Computed values

| formula | case | theory | remark | shortest O-Ta bond length between adsorbate and surface [Å] |
|---|---|---|---|---|
| RuO<sub>4</sub>/θ-TaN(0001) with a full monolayer of NH on the next-layer N positions | intact molecule, surface coverage 1.12 nm^-2 | rev-vdW-DF2 | an idealized termination; a bond of the surface opens | 1.96 |